optB88-vdW//rev-vdW-DF2 predicts that the reaction CCHCHCHCC* → CCHCHCHC* + C* on Ru(0001) (remark: not checked against measurements) has a reaction energy (each species adsorbed separately) of -0.72 eV.

rev-vdW-DF2 predicts that the surface reaction CHC* + O* ⟶ C2* + OH* on the W(110) slab (remark: not checked against measurements) has a reaction energy (each species adsorbed separately) of 1.13 eV.

optB88-vdW//r2SCAN+rVV10 gives the reaction Ru(EtCp)(dmpd) → C14H19Ru* + H* (by C-H scission, with the H going to the surface's N; Ru(EtCp)(dmpd) = (2,4-dimethylpentadienyl)(ethylcyclopentadienyl)ruthenium) on clean TiN (100) facet (1.16 nm² cell) (remark: not checked against measurements) a reaction energy (from the separated reactants to the adsorbed products) of -0.34 eV.

optB88-vdW//rev-vdW-DF2 predicts that dissociation of adsorbed SiH2I into SiH2* and I* on Si-terminated CoSi2(111) (remark: not checked against measurements) has a reaction energy (each species adsorbed separately) of -0.30 eV.

rev-vdW-DF2 gives H2(ads) + F(ads) → HF(ads) + H(ads) on Al/Rh-terminated RhAl(110) (remark: not checked against measurements) a reaction energy (each species adsorbed separately) of 0.61 eV.

RPBE//rev-vdW-DF2 predicts that the surface reaction CH3C(O)NCH* + O* ⟶ CH3C(O)NC* + OH* on the Ir(111) slab (remark: not checked against measurements) has a reaction energy (each species adsorbed separately) of -0.24 eV.

r2SCAN+rVV10//rev-vdW-DF2 gives the reaction Mo(NH)(CO)2* → MoN(CO)2* + H* on Mo/N-terminated β-Mo2N(001) (remark: this method puts whole depositions too far uphill) a reaction energy (each species adsorbed separately) of 0.03 eV.

RPBE//rev-vdW-DF2 predicts that the step in which adsorbed MoOCl4 and adsorbed SiCl3 react to give adsorbed MoOCl3 and adsorbed SiCl4 on Si-terminated tetragonal MoSi2(112) (remark: this method puts whole depositions too far uphill; the surface itself rearranges) has a reaction energy (each species adsorbed separately) of 0.27 eV.